In2GaAs2Sb (P3m1), Sn substituting for In (next to 4 As), 25% Sn by DFT-PBE -> average DOS within approximately ±0.4 eV of the Fermi level 0.195 states/eV per atom
orthorhombic CoNi₂Si₆ (No. 71), Mn_Co defect, site fraction 1/4 by DFT-PBEsol -> average DOS within approximately ±0.4 eV of the Fermi level 0.208 states/eV per atom
tetragonal Ga₄SbAs₂P (No. 111) by PBEsol+D3(BJ) -> highest phonon frequency at q = 0 for the cell used in the calculation 346.0 cm-1
rock salt cadmium sulfide, Cdᵢ⁰ defect, S-rich limit, 32-atom supercell by DFT (r2SCAN) -> energy of formation 4.2 eV
delta-HAlO₂ (No. 31), V_H⁰ defect, 32-atom supercell, elemental reference states by SevenNet-l3i5 (machine-learned potential) -> energy of formation 2.6 eV
orthorhombic CoNiB (No. 46), (010) slab, slab thickness = 9.8 Å by DFT-PBEsol -> specific surface energy 3.2 J/m²
rhombohedral TiSSe (No. 160), 2D slab, 2 layers thick by PBE+D3(BJ) -> cleavage energy E_cl 0.5 J/m²
orthorhombic TiPtSi (No. 62), (010) slab, slab thickness = 7.6 Å by DFT (r2SCAN) -> specific surface energy 2.4 J/m²